{"compound": "amorphous InGaZnO4 of low density (5.24 g/cm³)", "system": "O atom (bonded to 2 Ga and 1 Zn at 1.80 to 2.14 Å), defect-free, quenched sample 6", "method": "r²SCAN", "remark": "such values missed their lab check; a learned potential made the glass", "C_Q(¹⁷O) [MHz]": -3.87, "EFG asymmetry parameter η": 0.83}
{"compound": "amorphous Ga-Zn oxide (Ga:Zn = 1:2)", "system": "O atom (bonded to 1 Ga and 3 Zn at 1.92 to 2.04 Å), defect-free, quenched sample 2", "method": "r²SCAN with semicore states", "remark": "such values missed their lab check; a learned potential made the glass", "C_Q(¹⁷O) [MHz]": 2.08}
{"compound": "amorphous In-Ga-Zn oxide (In:Ga:Zn = 1:4:1)", "system": "O atom (bonded to 2 Ga and 1 Zn; 3.28 Å from the defect) (the lower in coupling of 2 such) at interstitial H (charge -1; as a hydroxyl; nearest metals Ga at 2.4 Å, Zn at 2.5 Å, Zn at 2.5 Å, Ga at 2.8 Å and In at 3.0 Å)", "method": "HSE06 on r²SCAN geometries", "remark": "such values missed their lab check; a learned potential made the glass; it may ionize in a larger cell; metals trap two of the electrons, and in HSE06 such forms are almost never as stable as charge +1; the sign means little, as η is near 1", "C_Q(¹⁷O) [MHz]": -4.56}
{"compound": "amorphous oxide with a metal composition of In:Ga:Zn = 3:1:2", "system": "O atom (bonded to 2 In, 1 Ga and 1 Zn at 1.80 to 2.28 Å), defect-free quenched configuration #6", "method": "LAK on r²SCAN geometries", "remark": "such values missed their lab check; a learned potential made the glass", "C_Q(¹⁷O) [MHz]": -1.86}
{"compound": "amorphous In-Ga-Zn oxide (In:Ga:Zn = 1:1:2)", "system": "O atom (bonded to 1 In, 1 Ga and 1 Zn; to 1 In, 1 Ga and 2 Zn without the defect; 1.77 Å from the defect) at interstitial H (charge +1; as a hydroxyl; nearest metals Ga at 2.4 Å, Zn at 2.5 Å, Zn at 2.6 Å, Zn at 2.8 Å and Ga at 2.9 Å)", "method": "HSE06 on r²SCAN geometries", "remark": "such values missed their lab check; a learned potential made the glass", "C_Q(¹⁷O) [MHz]": 3.27}
{"compound": "non-crystalline In-Zn oxide of metal composition In:Zn = 1:3", "system": "O atom (bonded to 4 In; 3.60 Å from the defect) at interstitial H (charge -1; as a hydroxyl; nearest metals Zn at 2.6 Å, In at 2.7 Å, In at 2.8 Å, Zn at 2.9 Å and Zn at 2.9 Å)", "method": "LAK on r²SCAN geometries", "remark": "such values missed their lab check; a learned potential made the glass; it may ionize in a larger cell; metals trap two of the electrons, and in HSE06 such forms are almost never as stable as charge +1; the sign means little, as η is near 1", "C_Q(¹⁷O) [MHz]": 2.80}
{"compound": "non-crystalline In₂O₃", "system": "O atom (bonded to 4 In at 2.11 to 2.26 Å), defect-free quenched configuration #1", "method": "HSE06 on r²SCAN geometries", "remark": "such values missed their lab check; a learned potential made the glass", "C_Q(¹⁷O) [MHz]": 1.88}
{"compound": "non-crystalline In-Zn oxide of metal composition In:Zn = 2:1", "system": "O atom (bonded to 2 In and 2 Zn at 2.01 to 2.32 Å), defect-free quenched configuration #1", "method": "HSE06 on r²SCAN geometries", "remark": "such values missed their lab check; a learned potential made the glass", "C_Q(¹⁷O) [MHz]": 2.73}
{"compound": "amorphous oxide with a metal composition of In:Ga:Zn = 10:1:1", "system": "O atom (bonded to 2 In and 1 Ga; 2.40 Å from the defect) at interstitial H (charge +1; as a hydroxyl; nearest metals In at 2.6 Å, In at 2.7 Å, In at 2.8 Å, Ga at 3.0 Å and In at 3.2 Å)", "method": "HSE06 on r²SCAN geometries", "remark": "such values missed their lab check; a learned potential made the glass", "C_Q(¹⁷O) [MHz]": 4.97}
{"compound": "non-crystalline Ga-Zn oxide of metal composition Ga:Zn = 1:1", "system": "O atom (bonded to 2 Ga and 1 Zn; 3.95 Å from the defect) at an O vacancy holding one H (charge +1; as H on metal; the missing O was bonded to 3 Ga; nearest metals Ga at 1.7 Å, Ga at 2.0 Å, Ga at 2.7 Å, Zn at 3.2 Å and Zn at 3.2 Å)", "method": "r²SCAN", "remark": "such values missed their lab check; a learned potential made the glass; the sign means little, as η is near 1", "C_Q(¹⁷O) [MHz]": 4.74, "EFG asymmetry parameter η": 0.90}
{"compound": "amorphous oxide with a metal composition of In:Ga:Zn = 2:1:2", "system": "O atom (bonded to 2 In and 1 Ga; 3.17 Å from the defect) at an O vacancy (charge +2; the missing O was bonded to 1 In and 3 Zn; nearest metals Zn at 1.8 Å, Zn at 2.7 Å, In at 3.1 Å, Zn at 3.5 Å and Ga at 3.6 Å)", "method": "r²SCAN", "remark": "such values missed their lab check; a learned potential made the glass; includes a lasting rearrangement of the glass", "C_Q(¹⁷O) [MHz]": 4.17, "EFG asymmetry parameter η": 0.36}
{"compound": "amorphous oxide with a metal composition of In:Ga:Zn = 1:1:4", "system": "O atom (bonded to 1 Ga and 2 Zn; 3.72 Å from the defect) at interstitial H (charge -1; as a hydroxyl; nearest metals Zn at 2.4 Å, Zn at 2.6 Å, Zn at 2.6 Å, Ga at 2.7 Å and In at 2.7 Å)", "method": "HSE06 on r²SCAN geometries", "remark": "such values missed their lab check; a learned potential made the glass; the structure isn't a minimum in HSE06; it may ionize in a larger cell; metals trap two of the electrons, and in HSE06 such forms are almost never as stable as charge +1", "C_Q(¹⁷O) [MHz]": 4.42}
{"compound": "amorphous oxide with a metal composition of In:Ga:Zn = 5:1:3", "system": "O atom (bonded to 1 In, 1 Ga and 2 Zn; 3.41 Å from the defect) at an O vacancy (charge 0; the missing O was bonded to 3 In and 1 Ga; nearest metals In at 2.0 Å, In at 2.1 Å, In at 2.3 Å, Ga at 2.6 Å and In at 3.5 Å)", "method": "LAK on r²SCAN geometries", "remark": "such values missed their lab check; a learned potential made the glass; it may ionize in a larger cell", "C_Q(¹⁷O) [MHz]": 3.22}
{"compound": "amorphous oxide with a metal composition of In:Ga:Zn = 1:3:2", "system": "O atom (bonded to 2 In and 2 Ga at 1.83 to 2.30 Å), defect-free quenched configuration #5", "method": "r²SCAN with semicore states", "remark": "such values missed their lab check; a learned potential made the glass", "C_Q(¹⁷O) [MHz]": 1.50}
{"compound": "amorphous In-Ga-Zn oxide (In:Ga:Zn = 2:1:3)", "system": "O atom (bonded to 1 In and 3 Zn; 2.40 Å from the defect) at interstitial H (charge -1; as H on metal; nearest metals Zn at 1.6 Å, Zn at 1.9 Å, Zn at 2.1 Å, Zn at 2.3 Å and Zn at 3.0 Å)", "method": "HSE06 on r²SCAN geometries", "remark": "such values missed their lab check; a learned potential made the glass; usually not the lowest form at this charge", "C_Q(¹⁷O) [MHz]": -2.80}
{"compound": "non-crystalline In-Ga oxide of metal composition In:Ga = 1:5", "system": "O atom (bonded to 3 Ga at 1.84 to 1.95 Å) (the lower in coupling of 2 such), defect-free quenched configuration #2", "method": "LAK on r²SCAN geometries", "remark": "such values missed their lab check; a learned potential made the glass", "C_Q(¹⁷O) [MHz]": 4.62}
{"compound": "amorphous oxide with a metal composition of In:Ga:Zn = 1:2:1", "system": "O atom (bonded to 1 In and 2 Ga; to 1 In and 3 Ga without the defect; 3.58 Å from the defect) at interstitial H (charge -1; as a hydroxyl; nearest metals In at 2.6 Å, Ga at 2.6 Å, In at 2.6 Å, Ga at 2.9 Å and Ga at 3.3 Å)", "method": "LAK on r²SCAN geometries", "remark": "such values missed their lab check; a learned potential made the glass; metals trap two of the electrons, and in HSE06 such forms are almost never as stable as charge +1; includes a lasting rearrangement of the glass; the sign means little, as η is near 1", "C_Q(¹⁷O) [MHz]": -4.72}
{"compound": "non-crystalline In-Zn oxide of metal composition In:Zn = 1:1", "system": "O atom (bonded to 3 In and 1 Zn at 2.19 to 2.26 Å), defect-free quenched configuration #2", "method": "r²SCAN with semicore states", "remark": "such values missed their lab check; a learned potential made the glass", "C_Q(¹⁷O) [MHz]": -2.60}
{"compound": "amorphous oxide with a metal composition of In:Ga:Zn = 2:1:1", "system": "O atom (bonded to 2 In, 1 Ga and 1 Zn; 2.87 Å from the defect) at an O vacancy (charge +2; the missing O was bonded to 2 In and 2 Zn; nearest metals Zn at 2.2 Å, Zn at 2.4 Å, In at 2.5 Å, In at 2.7 Å and Ga at 2.9 Å)", "method": "LAK on r²SCAN geometries", "remark": "such values missed their lab check; a learned potential made the glass; includes a lasting rearrangement of the glass", "C_Q(¹⁷O) [MHz]": 2.33}
{"compound": "amorphous oxide with a metal composition of In:Ga:Zn = 5:1:6", "system": "O atom (bonded to 1 In, 1 Ga and 2 Zn; 2.64 Å from the defect) at an O vacancy holding two H (charge +2; as one H on metal and a hydroxyl; the missing O was bonded to 1 In, 1 Ga and 1 Zn; nearest metals Zn at 1.7 Å, Ga at 2.0 Å, In at 2.8 Å, Zn at 3.3 Å and Zn at 3.3 Å)", "method": "HSE06 on r²SCAN geometries", "remark": "such values missed their lab check; a learned potential made the glass", "C_Q(¹⁷O) [MHz]": 3.41}
{"compound": "amorphous oxide with a metal composition of In:Ga:Zn = 3:1:1", "system": "O atom (bonded to 1 In, 1 Ga and 1 Zn; 2.51 Å from the defect) at interstitial H (charge -1; as H on metal; nearest metals In at 1.8 Å, Ga at 1.9 Å, In at 2.8 Å, In at 3.0 Å and In at 3.2 Å)", "method": "LAK on r²SCAN geometries", "remark": "such values missed their lab check; a learned potential made the glass; usually not the lowest form at this charge", "C_Q(¹⁷O) [MHz]": 4.37}
{"compound": "non-crystalline Ga₂O₃", "system": "O atom (bonded to 3 Ga at 1.90 to 2.05 Å), defect-free quenched configuration #3", "method": "HSE06 on r²SCAN geometries", "remark": "such values missed their lab check; a learned potential made the glass", "C_Q(¹⁷O) [MHz]": 3.55}
{"compound": "non-crystalline In-Ga oxide of metal composition In:Ga = 1:2", "system": "O atom (bonded to 3 In and 1 Ga; to 2 In and 1 Ga without the defect; 2.81 Å from the defect) at an O vacancy holding one H (charge +1; as H on metal; the missing O was bonded to 4 In; nearest metals In at 2.1 Å, In at 2.2 Å, In at 2.3 Å, Ga at 3.3 Å and In at 3.6 Å)", "method": "HSE06 on r²SCAN geometries", "remark": "such values missed their lab check; a learned potential made the glass", "C_Q(¹⁷O) [MHz]": 5.67}
{"compound": "non-crystalline In-Ga oxide of metal composition In:Ga = 3:1", "system": "O atom (bonded to 1 In and 2 Ga; 3.61 Å from the defect) at interstitial H (charge +1; as a hydroxyl; nearest metals In at 2.5 Å, In at 2.7 Å, In at 2.7 Å, In at 2.9 Å and In at 3.0 Å)", "method": "r²SCAN", "remark": "such values missed their lab check; a learned potential made the glass; includes a lasting rearrangement of the glass", "C_Q(¹⁷O) [MHz]": -4.94, "EFG asymmetry parameter η": 0.38}
{"compound": "amorphous oxide with a metal composition of In:Ga:Zn = 4:2:3", "system": "O atom (bonded to 2 In and 1 Zn; to 2 In and 2 Zn without the defect; 2.35 Å from the defect) at an O vacancy (charge 0; the missing O was bonded to 2 In and 2 Zn; nearest metals In at 2.1 Å, Zn at 2.1 Å, Zn at 2.6 Å, In at 3.2 Å and In at 3.5 Å)", "method": "HSE06 on r²SCAN geometries", "remark": "such values missed their lab check; a learned potential made the glass; it may ionize in a larger cell; includes a lasting rearrangement of the glass", "C_Q(¹⁷O) [MHz]": 5.95}